{"compound": "Ca2MgCu3Sn4", "space_group": "P-4m2", "method": "DFT (r2SCAN)", "average net Bader charge per Ca atom [e]": 1.42, "average net Bader charge per Mg atom [e]": 1.52, "average net Bader charge per Cu atom [e]": -0.48, "average net Bader charge per Sn atom [e]": -0.73}
{"compound": "Mn5Al8", "space_group": "I-43m", "method": "DFT (r2SCAN)", "net spin moment [μ_B/atom]": 0.00}
{"compound": "Pd4Ag3Ga", "space_group": "I4/mmm", "method": "DFT (r2SCAN)", "Ga 4p PDOS per atom integrated over occupied states": 2.1, "DOS-weighted average of E − E_F over occupied Ga 4p states [eV]": -3.92}
{"compound": "NiPS3", "space_group": "R-3", "method": "r2SCAN+rVV10", "m_e* (∥ ab) [mₑ]": 3.1, "m_e* along c [mₑ]": 15}
{"compound": "KNi2O4", "space_group": "P-1", "method": "r2SCAN+U", "E_form [eV per atom]": -1.12}
{"compound": "RbZnBP2O8", "space_group": "P-1", "method": "hybrid DFT (HSE06)", "calculated minimum direct band gap [eV]": 7.04, "calculated electronic band gap E_g with SOC included [eV]": 6.99}
{"compound": "Mg2Al2Te5", "space_group": "P-3m1", "method": "r2SCAN+rVV10", "m_e* [mₑ]": 0.35}
{"compound": "Tl2PbHgBr6", "space_group": "R3", "method": "r2SCAN+rVV10", "atomic volume [Å³ per atom]": 34.7}
{"compound": "Ba6Ir2Au", "space_group": "P-31m", "method": "DFT (r2SCAN)", "resistivity × MFP, worst axis [×10⁻¹⁶ Ω m²]": 60.1}
{"compound": "Rb2K3CuAs2", "space_group": "P63/mmc", "method": "r2SCAN+rVV10", "density of states effective mass for electrons [mₑ]": 0.27, "conduction-band effective DOS at room temperature [per cm³]": 3.5e+18, "energy separation to the next conduction band [eV]": 0.83, "hole effective mass [mₑ]": 3.1, "m_h* (DOS) [mₑ]": 8.3, "effective density of states for holes at room temperature [per cm³]": 6e+20}
{"compound": "Zr2PtN", "space_group": "Cmcm", "method": "DFT (r2SCAN)", "unscreened Drude ħω_p [eV]": 4.19, "lowest of the three principal unscreened plasma energies [eV]": 3.02, "lowest-energy plasmon [eV]": 13.77, "total solar absorptance of an opaque surface [%]": 44, "visible light transmittance of a 10 nm film [%]": 23, "width of the hyperbolic frequency range [eV]": 0.00}
{"compound": "Mg3Au4Zn2", "space_group": "C2/m", "method": "DFT (r2SCAN)", "σ_abs/V for a small spherical nanoparticle in water at λ = 400–700 nm [μm²/μm³]": 14, "σ_abs/V for a small spherical nanoparticle in water at λ = 700–1350 nm [μm²/μm³]": 2.5}
{"compound": "Sr3Ca3Ru4O14", "space_group": "P1", "method": "DFT (r2SCAN)", "average net Bader charge per Sr atom [e]": 1.61, "average net Bader charge per Ca atom [e]": 1.59, "average net Bader charge per Ru atom [e]": 1.82, "average net Bader charge per O atom [e]": -1.21}
{"compound": "Ba2RhIrGe2", "space_group": "P-4m2", "method": "r2SCAN+rVV10", "η_Q(Ba)": 0.09, "zz component of the Rh electric-field-gradient tensor in its principal axis system [×10²¹ V/m²]": 1.61, "η_Q(Rh)": 0.00, "zz component of the Ge electric-field-gradient tensor in its principal axis system [×10²¹ V/m²]": 1.32, "Ge quadrupolar coupling magnitude [MHz]": 6.26, "highest ν_NQR(Ge) [MHz]": 1.04}
{"compound": "CrRh6Ir2", "space_group": "C2/m", "method": "DFT (r2SCAN)", "shortest Rh–Ir bond length [Å]": 2.62, "shortest Cr–Rh bond length [Å]": 2.64, "d_NN(Rh–Rh) [Å]": 2.65}
{"compound": "Zr4C2SbTe", "space_group": "P-6m2", "method": "DFT (r2SCAN)", "remark": "metallic, and in good metals electrons carry most of the heat", "electronic thermal conductivity κ_e at room temperature estimated using the Wiedemann-Franz law [W/m-K]": 20, "K/G": 1.96, "longitudinal elastic wave velocity (v_l) [km s⁻¹]": 5.76, "transverse sound velocity [km s⁻¹]": 3.17, "mean acoustic wave velocity [km s⁻¹]": 3.54, "Debye temperature (Θ_D) [K]": 401, "minimum lattice thermal conductivity [W/m-K]": 0.98}
{"compound": "Cs2SiTeS2", "space_group": "C2/m", "method": "r2SCAN+rVV10 shifted to the HSE06 gap", "index of refraction along b at a wavelength of 589 nm": 1.95, "n(589 nm) at 21° from c": 2.05, "principal refractive index at 589 nm (15° from a)": 2.17}
{"compound": "Ba8MgZn2", "space_group": "C2/m", "method": "DFT (r2SCAN)", "average net Bader charge per Ba atom [e]": 0.71, "average net Bader charge per Mg atom [e]": -1.77, "average net Bader charge per Zn atom [e]": -1.94}
{"compound": "Nb2MoSn", "space_group": "P42/mmc", "method": "DFT (r2SCAN)", "reflectivity at 450 nm [%]": 58, "reflectivity at 550 nm [%]": 56, "reflectivity at 633 nm [%]": 56, "reflectivity at 650 nm [%]": 57}
{"compound": "MnCoNiGe", "space_group": "F-43m", "method": "DFT (r2SCAN)", "manganese 3d density of states at the Fermi energy per eV per manganese atom": 0.18, "cobalt 3d density of states at the Fermi energy per eV per cobalt atom": 0.15, "nickel 3d density of states at the Fermi energy per eV per nickel atom": 0.27, "germanium 4s density of states at the Fermi energy per eV per germanium atom": 0.044, "germanium 4p density of states at the Fermi energy per eV per germanium atom": 0.21}
{"compound": "Sr2ZrIrO6", "space_group": "P21/c", "method": "DFT (r2SCAN)", "Bader volume averaged over Sr sites [Å3]": 16.1, "Bader volume averaged over Zr sites [Å3]": 9.8, "Bader volume averaged over Ir sites [Å3]": 11.8, "Bader volume averaged over O sites [Å3]": 12.8}
{"compound": "LuFe2", "space_group": "P63/mmc", "method": "DFT (r2SCAN)", "logarithmic volume derivative of the magnetic moment": 0.89, "bulk modulus of elasticity [GPa]": 93.5}
{"compound": "urea (CH4ON2)", "space_group": "P-421m", "method": "r2SCAN+rVV10", "zz component of the C electric-field-gradient tensor in its principal axis system [×10²¹ V/m²]": 2.90, "η_Q(C)": 0.00, "zz component of the O electric-field-gradient tensor in its principal axis system [×10²¹ V/m²]": 12.7, "η_Q(O)": 0.95, "O quadrupolar coupling magnitude [MHz]": 7.83, "highest ν_NQR(O) [MHz]": 2.09}
{"compound": "TiSnS4", "space_group": "P2/m", "method": "r2SCAN+rVV10", "average net Bader charge per Ti atom [e]": 1.90, "average net Bader charge per Sn atom [e]": 1.71, "average net Bader charge per S atom [e]": -0.90}
{"compound": "Sr2NbVO6", "space_group": "I4/m", "method": "r2SCAN+U", "Nb quadrupolar coupling magnitude [MHz]": 16.0, "highest ν_NQR(Nb) [MHz]": 2.66, "zz component of the V electric-field-gradient tensor in its principal axis system [×10²¹ V/m²]": -7.74, "η_Q(V)": 0.00, "V quadrupolar coupling magnitude [MHz]": 9.73, "highest ν_NQR(V) [MHz]": 2.08}
{"compound": "Cu2PdIn", "space_group": "F-43m", "method": "DFT (r2SCAN)", "In 5p PDOS per atom integrated over occupied states": 2.5, "DOS-weighted average of E − E_F over occupied In 5p states [eV]": -3.58}
{"compound": "platinum tetrafluoride", "space_group": "P2/c", "method": "hybrid DFT (HSE06)", "calculated minimum direct band gap [eV]": 3.74, "calculated electronic band gap E_g with SOC included [eV]": 3.63, "calculated spin-orbit-corrected direct band-gap energy [eV]": 3.78}
{"compound": "CoCrTe6", "space_group": "R-3", "method": "DFT (r2SCAN)", "modulus of the Cr atomic spin moment with SO coupling [Bohr magnetons]": 3.18}
{"compound": "VNi14As", "space_group": "P4/mmm", "method": "DFT (r2SCAN)", "zz component of the V electric-field-gradient tensor in its principal axis system [×10²¹ V/m²]": -1.02, "η_Q(V)": 0.00, "V quadrupolar coupling magnitude [MHz]": 1.29, "highest ν_NQR(V) [MHz]": 0.276, "zz component of the As electric-field-gradient tensor in its principal axis system [×10²¹ V/m²]": -0.74, "η_Q(As)": 0.00}
{"compound": "Sr2InGaO5", "space_group": "Cmc21", "method": "DFT (r2SCAN)", "hole eff. mass (c direction) [mₑ]": 1.2, "hole effective mass along the a axis [mₑ]": 4.8}
{"compound": "SrLaMnO4", "space_group": "I4mm", "method": "r2SCAN+U", "La 5d PDOS per atom integrated over occupied states": 1.2, "DOS-weighted average of E − E_F over occupied La 5d states [eV]": -3.88, "La 4f PDOS per atom integrated over occupied states": 0.2, "DOS-weighted average of E − E_F over occupied La 4f states [eV]": -3.08, "Mn 3d PDOS per atom integrated over occupied states": 4.9, "DOS-weighted average of E − E_F over occupied Mn 3d states [eV]": -4.33}
{"compound": "Mg3Pd4Ag", "space_group": "R-3m", "method": "DFT (r2SCAN)", "mean imaginary part of the interband dielectric function from 800 to 2500 nm": 25}